Simulation summary

Crystal & Symmetry & Functional & ΔHf [eV atom⁻¹] \\
\hline
MnRhNiSn & F-43m & PET-OMat-S (machine-learned potential) & -0.27 \\